Calculated properties

| compound | space group | system | method | remark | result |
|---|---|---|---|---|---|
| adsorbed Ru(CO)2 on Al-terminated RuAl(100) | - | - | rev-vdW-DF2 | - | q_Bader(ads) -1.95 e; ΔΦ upon adsorption (1 adsorbate per 1.07 nm²) 1.46 eV; highest adsorbate normal-mode frequency (harmonic approximation) 1904 cm^-1 |
| wurtzite Al0.75Sc0.25N with Lu on 12.5% of the cation sites | - | stress-free, one quasi-random Al30Sc12Lu6N48 cell, single domain | PBEsol | the same calculation in r2SCAN+rVV10 missed its lab check | d33 34.0 pm/V; d31 -12.3 pm/V; d15 -2.5 pm/V; d33,f of a substrate-clamped film along the c axis 15.86 pm/V |
| silicon | Fd-3m | Si recoil, PKA bonded to 4 Si, 144-atom supercell, T = 0 K, recoil about 3° off [111] and 3° from the direction to a bonded neighbor, impact parameter 0.1 Å with the Si atom 2.4 Å ahead, single trajectory at a PKA energy of 13.1 eV | HSE06 on r²SCAN geometries | not checked against measurements | max. PE over trajectory frames (perfect lattice taken as zero) 11.10 eV |
| amorphous multicomponent oxide with In, Ga and Zn cations in a mole ratio of 2:1:2 | - | O atom (bonded to 3 In and 1 Ga at 1.90 to 2.24 Å), undefected host, quenched structure no. 3 | r²SCAN | such values missed their lab check; a learned potential made the glass | ¹⁷O quadrupole coupling constant (C_Q) -1.86 MHz; quadrupole asymmetry parameter η 0.54 |
| alpha-quartz silica | - | N atom occupying an O lattice site adjacent to a Sn atom occupying a Si lattice site, charge -1, atom: N with 1 Si at 1.64 Å and 1 Sn at 1.90 Å, part of the defect | r²SCAN | - | N Bader charge q (ground state) -1.81 e |
| tetragonal (P42/nmc) ZrO2 | - | clamped to the polar phase's (001) plane at -2% biaxial strain, in its own lowest orientation | r²SCAN | not checked against measurements | tr(ε_∞)/3 5.10 |
| HI adsorbed on Si-terminated ZrSi2(021) (axes c < a < b) | - | - | optB88-vdW//rev-vdW-DF2 | the same calculation in rev-vdW-DF2 missed its lab check on binding energies | harmonic ΔG_ads at 200 °C, 10 Pa 0.58 eV; harmonic ΔG_ads at 300 °C, 10 Pa 0.80 eV; harmonic ΔG_ads at 400 °C, 10 Pa 1.02 eV |
| fcc Cu(111) / Rh2Si-terminated MnP-type RhSi(101) junction | - | listed bottom to top, common cell with 20:4 surface unit cells, peak strain 1.8%, successive crystals' close-packed directions rotated 10° | r²SCAN | an idealized interface | σ_Bader(Cu, bottom) 0.3 e/nm²; areal net Bader charge of the upper RhSi -0.3 e/nm² |
| native cobalt oxide, modelled as wurtzite CoO(0001) with 5.7 bridging OH/nm² | - | reaction C5H7O2* + H* → Hacac at a full inhibitor layer of acetylacetone (enol) (bound by Hacac + OH* → C5H7O2* + H2O; 2.8 per nm²), simulation cell cross-section 1.40 nm² | transition-state theory on rev-vdW-DF2//r²SCAN+rVV10 | r2SCAN+rVV10 missed its lab check on layers' densities and losses; this method nearly closes the oxide's gap | log10 of the net rate per site in s⁻¹ at 150 °C, for this reaction in the absence of competing ones -3.5; log10 of the net rate per site in s⁻¹ at 250 °C, for this reaction in the absence of competing ones -0.3; log10 of the net rate per site in s⁻¹ at 350 °C, for this reaction in the absence of competing ones 1.8; log10 of the net rate per site in s⁻¹ at 450 °C, for this reaction in the absence of competing ones 3.4 |
| SiCl4 on GaN(10-10) with full NH2 coverage of the top Ga atoms and full H coverage of the top N atoms (one per atom) | - | coverage 1.01 × 10¹⁴ cm⁻², molecular state | rev-vdW-DF2//r²SCAN+rVV10 | not checked against measurements; at best metastable, as a reacted form is lower in r2SCAN+rVV10 | adsorption energy E_ads (negative = exothermic) -1.02 eV |
| amorphous Al2O3 with 7.2 OH/nm² | - | reaction O-H* + Ru(tmm)(CO)3 → O-Ru(CO)3(tmm·H)* (Ru(tmm)(CO)3 = tricarbonyl(trimethylenemethane)ruthenium) at a full inhibitor layer of (dimethylamino)trimethylsilane (bound by SiMe3(NMe2) + H* → SiC3H9* + C2H7N; 2.7 per nm²), less one molecule per cell,, supercell area 1.11 nm², p_gas = 10 Pa | transition-state theory on HSE06-D3(BJ)//r²SCAN+rVV10 | not checked against measurements; one patch of a glass that a learned potential made; the product can fall back, so it assumes a further step that takes 1 s; the slab has a lower form; with estimated vibrations | log10 of the net rate per site in s⁻¹ at 150 °C, for this reaction in the absence of competing ones -9.8; log10 of the net rate per site in s⁻¹ at 250 °C, for this reaction in the absence of competing ones -10.6; log10 of the net rate per site in s⁻¹ at 350 °C, for this reaction in the absence of competing ones -11.1 |
| amorphous InGaZnO4 (a-InGaZnO4) | - | In atom (bonded to 6 O; to 5 O without the defect; 3.15 Å from the defect) at interstitial H (charge +1; as a hydroxyl; nearest metals Zn at 2.3 Å, Zn at 2.3 Å, Zn at 2.6 Å, Zn at 2.6 Å and In at 2.8 Å) | r²SCAN | such values missed their lab check, which had only other elements; a learned potential made the glass | ¹¹⁵In quadrupolar coupling constant C_Q -240 MHz; quadrupole asymmetry parameter η 0.74 |
| the reaction RuO3(OH)* → RuO4* + H* on Ru(10-11) | - | - | r²SCAN+rVV10//rev-vdW-DF2 | the same calculation in rev-vdW-DF2 missed its lab check; a bond is so stretched that an adsorbate may be little more than its pieces; the barrier may be far too high, as the path may not begin at the reactant's lowest pose | activation barrier relative to the adsorbed reactant 1.42 eV |
| zircon-type ZrSiO4 | - | Ir atom occupying a Zr lattice site, best-case growth conditions for incorporation, μ_Ir = -0.66 eV and μ_Zr = -9.29 eV with the elemental standard states as zero | r²SCAN with HSE06 band edges | not checked against measurements | defect formation energy at mid-gap 3.42 eV |
| FeB-type HfSi | Pnma | (001) top surface, current along [010], single crystal with fully diffuse surfaces | r²SCAN + a Boltzmann size-effect model | not checked against measurements; its bulk resistivity comes from a calculation that missed its lab check | resistivity of a 5 nm wide square wire at 295 K 70.4 μΩ·cm; resistivity of a 10 nm wide square wire at 295 K 44.1 μΩ·cm; resistivity of a 20 nm wide square wire at 295 K 30.4 μΩ·cm |
| free pair of neutral strontium and tin atoms | - | zero of energy at infinitely separated atoms, lowest electronic state obtained | scalar-relativistic r²SCAN | not checked against measurements | V(r = 0.3 Å) 11158.7 eV; V(r = 0.35 Å) 7650.5 eV; V(r = 0.4 Å) 5321.5 eV; V(r = 0.45 Å) 3769.2 eV; V(r = 0.5 Å) 2761.1 eV; V(r = 0.6 Å) 1594.7 eV |
| dissociation of ZnCl(OSiH3) into Zn(OSiH3) and Cl in the gas phase | - | - | PBE0-D3(BJ)//ωB97X-D3(BJ) | not checked against measurements | bond dissociation energy (BDE) at 0 K 4.40 eV |
| surface-bound CHC on the mixed Al/Ir-terminated (110) plane of IrAl | - | cell cross-section 1.02 nm^2 | RPBE//rev-vdW-DF2 | not checked against measurements | average formation energy per adsorbate with respect to CH4 and H2 gases, 1.0 adsorbates/nm² 3.54 eV; average formation energy per adsorbate with respect to CH4 and H2 gases, 2.0 adsorbates/nm² 3.63 eV; average formation energy per adsorbate with respect to CH4 and H2 gases, 2.9 adsorbates/nm² 3.65 eV; average formation energy per adsorbate with respect to CH4 and H2 gases, 3.9 adsorbates/nm² 3.78 eV; average formation energy per adsorbate with respect to CH4 and H2 gases, 4.9 adsorbates/nm² 3.83 eV; average formation energy per adsorbate with respect to CH4 and H2 gases, 5.9 adsorbates/nm² 3.86 eV |
| B(OH)2-OSi(OH)3 + H3O⁺ acid hydrolysis reaction in water (B-O cleavage, borosilicate glass cluster model) | - | 1 further explicit water, etchant at 1 mol/L, associative path | LC-ωPBE-D3(BJ)/SMD//B3LYP-D4 | this method missed its lab check; in ωB97M-V/SMD it lies below a neighboring minimum, so is no barrier from that side; with so few waters the separated reactants lie too high, so the etchant seems too reactive | G(TS2) − G(separated reactants) for H transfer at 25 °C 66.8 kJ/mol |
| elementary step BHBr* + * → BBr* + H* on Mo(110) | - | - | optB88-vdW//rev-vdW-DF2 | the same calculation in rev-vdW-DF2 missed its lab check | activation barrier relative to the adsorbed reactant 0.35 eV |
| HF2⁻-mediated Si–O bond scission in the SiO2 model cluster SiF3-OSiH3 in water | - | 3 additional explicit H₂O, etchant at 1 mol L⁻¹, alternative pathway (associative) rather than the lowest found | r²SCAN-D4/SMD//B3LYP-D4 | this method missed its lab check; rough, as a constrained structure stands in for a saddle | Gibbs free energy barrier at 25 °C (largest rise from the reactants or any preceding minimum) 28.7 kJ/mol |
| threefold-coordinated Si atom (O_3≡Si•) near the interface of SiO2 on Si(111) (model 2) | - | depth 1.2 Å in a-SiO2 from interface 1, Fermi level at the Si valence-band maximum, referenced to H2 molecules | HSE06 | one site in one model; not checked against measurements | formation energy relative to the H-passivated site (q = +1) 1.68 eV; formation energy relative to the H-passivated site (q = 0) 1.96 eV |
| dissociation of GeClI2 into GeI2 and Cl in the gas phase | - | - | PBE0-D3(BJ)//ωB97X-D3(BJ) | not checked against measurements | bond dissociation energy (BDE) at 0 K 2.30 eV |
| zinc-blende Si0.5Ge0.5 | F-43m | C interstitial, an ordered alloy, charge -1, Cs symmetry, local vibrational mode: the 3rd highest of 3, mostly of atoms other than the defect's C | PBEsol at r²SCAN's lattice | - | vibrational wavenumber in the harmonic approximation using a cell with 64 sites and a single k point 475 cm^-1 |
| Ti(cyclo[CCHCHCHCH])Cp adsorbed on N/Ti-terminated TiN(100) | - | - | optB88-vdW//rev-vdW-DF2 | the same calculation in rev-vdW-DF2 missed its lab check | formation energy referenced to solid Ti and gas-phase CH4 and H2 9.47 eV |
| tetragonal (P42/nmc) ZrO2:Co with Co at a cation-site fraction of 3.12% and compensating V_O at an O-site fraction of 1.56% | - | stress-free, Zr31CoO63 SQS supercell, one configuration | PBEsol | not checked against measurements | tr(ε_∞)/3 5.59 |
| gas-phase dissociation tBu-dad → (CH3)3CNCHCNC(CH3)3 + H | - | parent molecule: 1,4-di-tert-butyl-1,4-diazabutadiene | r²SCAN-D4//ωB97X-D3(BJ) | not checked against measurements | bond dissociation energy (BDE) at 0 K 3.71 eV |
| rhombohedral molybdenum disulphide | - | Ru atom occupying a Mo lattice site | r²SCAN+rVV10 with HSE06 band edges | - | zero-phonon energy for electron capture at a centre of charge +1 0.90 eV; reorganization energy for electron capture by the q = +1 defect 0.17 eV; average phonon energy ⟨ħω⟩ for electron trapping at a defect of charge +1 22 meV; lower bound to the Huang-Rhys S factor for electron capture at a centre in charge state +1 7.5; classical barrier for nonradiative electron capture in the +1 charge state 0.82 eV; free-to-bound emission linewidth at room temperature (electron capture in charge state +1) 0.22 eV |
| amorphous multicomponent oxide with In, Ga and Zn cations in a mole ratio of 5:1:6 | - | O atom (bonded to 1 In and 3 Zn; 3.23 Å from the defect) at interstitial H (charge +1; as a hydroxyl; nearest metals Zn at 2.2 Å, Zn at 2.3 Å, Zn at 2.4 Å, In at 2.8 Å and In at 2.9 Å) | r²SCAN | such values missed their lab check; a learned potential made the glass | ¹⁷O quadrupole coupling constant (C_Q) 1.14 MHz; quadrupole asymmetry parameter η 0.43 |
| gas-phase electron-impact dissociative ionization Fe(CO)(NO) + e⁻ → NO⁺ + Fe(CO) + 2e⁻ | - | - | CCSD(T)//ωB97X-D3(BJ) | not checked against measurements; some of this molecule's thresholds have a large triples correction; a ground state's spin is unsure | thermochemical reaction threshold ΔE(0 K) 11.52 eV |
| gas-phase dissociation GeH3(iBu) → GeH3 + iBu | - | - | ωB97M-V//ωB97X-D3(BJ) | not checked against measurements | bond dissociation energy (BDE) at 0 K 3.19 eV |
| β-gallium(III) oxide | - | Ga vacancy, charge +2, spin 3/2, on the Ga site with 4 O at a mean 1.84 Å, about C1 symmetry, nucleus: Ga with 6 O at 1.85 to 2.22 Å, part of the defect, 3.5 Å from the atom with the most spin | DD-PBE0 on HSE06 geometries | a lower, rearranged state exists; the state is in doubt; the ground state is unsure; the isotropic part lacks core polarization | isotropic hf interaction constant a of ⁶⁹Ga -40.4 MHz; ⁶⁹Ga anisotropic hyperfine parameter b (A∥ = a + 2b) -0.93 MHz |